Simulation summary

compound, case, functional, result
gaseous WOCl4(C2H4)⁻, "doublet, anion of: tetrachloro(ethylene)oxotungsten", ωB97X-D3(BJ), W-O distance 1.669 Å; W-Cl distance (center to ligand) 2.361 Å; shortest W-C distance (center to ligand) 3.232 Å; longest W-C distance (center to ligand) 3.239 Å; smallest C2H4-W-Cl angle 76 degrees; largest C2H4-W-Cl angle 79 degrees
gaseous WOCl4(PMe3)⁺, "doublet, in loosely held pieces, cation of: tetrachlorooxo(trimethylphosphine)tungsten", ωB97X-D3(BJ), W-O distance 1.659 Å; shortest W-Cl distance 2.241 Å; W-P distance 4.170 Å